Simulation summary

When a (100)-oriented surface of gadolinium oxyorthosilicate (Gd2SiO5) (P21/c, No. 14) is calculated with r²SCAN, the E_surf is 0.85 J/m².
We ran r²SCAN+rVV10 on a (110)-oriented surface of Na2MgSnTe4 (I-42m, No. 121) (remark: may be polar) and found that its E_surf is 0.62 J/m².
When a (110)-oriented surface of zinc orthovanadate (Zn3V2O8) (Cmce, No. 64) is calculated with r²SCAN, the E_surf is 0.78 J/m².
When a (10-10)-oriented surface of wurtzite cadmium selenide (P63mc, No. 186) is calculated with r²SCAN+rVV10, the E_surf is 0.43 J/m².
We ran r²SCAN on the (001) surface of Ag2MgSiTeS3 (Cm) (remark: may be polar) and found that its E_surf is 0.88 J/m².
When a (221)-oriented surface of Nb4NiSi (P4/mcc, No. 124) (no spin) is calculated with r²SCAN, the E_surf is 2.67 J/m².
We ran r²SCAN on a (110)-oriented surface of Ta2Pt3Se8 (Pbam, No. 55) and found that its E_surf is 0.16 J/m².
We ran r²SCAN on a (110)-oriented surface of AgAlSiTe4 (I-4, No. 82) (remark: may be polar) and found that its E_surf is 0.46 J/m².
We ran r²SCAN+rVV10 on the (10-13) surface of Ti3NbAl2 (P-3m1) and found that its E_surf is 2.39 J/m².
When a (11-23)-oriented surface of Nb2CuAl3 (R-3m, No. 166) is calculated with r²SCAN, the E_surf is 2.31 J/m².
We ran r²SCAN on a (20-21)-oriented surface of Li2UCl6 (P-31m, No. 162) and found that its E_surf is 0.16 J/m².
When a (001)-oriented surface of Cu2MgSiS4 (I-42m, No. 121) is calculated with r²SCAN, the E_surf is 0.44 J/m².
We ran r²SCAN on the (10-1) surface of BaCuTe2 (P21/c) and found that its E_surf is 0.27 J/m².
When the (0001) surface of Ta4CoC2 (P63/mmc) is calculated with r²SCAN, the E_surf is 2.36 J/m².
We ran r²SCAN on a (100)-oriented surface of NaGaTe2 (I4/mcm, No. 140) and found that its E_surf is 0.17 J/m².
We ran r²SCAN+rVV10 on a (110)-oriented surface of Tl3AlCl6 (Cmc21, No. 36) and found that its E_surf is 0.11 J/m².